r2SCAN+rVV10 gives the InTeBr bilayer a work of separation of 0.205 J/m², a shear stiffness of 11.9 GPa/nm and a gap between the layers' outermost nuclei of 2.43 Å.